Calculated properties

## near-interface V_Si at SiO2/4H-SiC(11-20), 2.3 Å inside the 4H-SiC as measured from interface 1, site with 4 bonds to C
DFT (r2SCAN) results
remark: one site in one model; one charge is only metastable; the same calculation in HSE06 missed its lab check
-2/-3 trap level above the valence band edge of 4H-SiC: 2.70 eV